Simulation summary

[ωB97M-V//ωB97X-D3(BJ)] metathesis reaction Ta(CH3)3Cl2(g) + SiH3N(CH3)2(g) → Ta(N(CH3)2)(CH3)3Cl(g) + SiH3Cl(g): Eckart tunnelling factor κ at 100 °C for the highest TS = 1, Eckart tunnelling factor κ at 200 °C for the highest TS = 1, Eckart tunnelling factor κ at 300 °C for the highest TS = 1, Eckart tunnelling factor κ at 400 °C for the highest TS = 1